First-principles data

Compound	Method	Density of states within about 0.2 eV of the Fermi energy [states/eV per atom]	Average band velocity magnitude at EF [10⁵ m/s]
Cu3Au-type NbIr3	DFT (PBE)	0.402	6.017